First-principles data

## low-density a-InGaZnO4 (ρ = 5.24 g/cm³), In atom (bonded to 5 O and 1 H; to 5 O without the defect; 2.17 Å from the defect) at an O vacancy holding two H (charge 0; as two H on metals; the missing O was bonded to 2 In and 2 Zn; nearest metals Zn at 2.1 Å, In at 2.2 Å, Zn at 2.6 Å, In at 3.2 Å and Ga at 3.4 Å)
LAK on r2SCAN geometries results
remark: such values missed their lab check, which had only other elements; a learned potential made the glass; includes a lasting rearrangement of the glass; the sign means little, as η is near 1
¹¹⁵In quadrupole coupling C_Q (eQV_zz/h): -201 MHz

## a-SiO2 with OH coverage of 4.1 nm⁻², O atom (in C2F3O2; bonded to C; accepting an H bond from O) of the adsorbed product of the step OH* + CF3COOH → O2CCF3* + H2O, coverage 0.69 per nm²
r2SCAN+rVV10 results
remark: one small patch, and a learned potential made the glass; the surface is metastable, as it has a lower form; the product may have lower forms
bond length d(O-C): 1.20 Å
d(H···A) of the H-bond accepted from O: 1.80 Å
height h above the top non-H atom of the adsorbate-free slab: -0.3 Å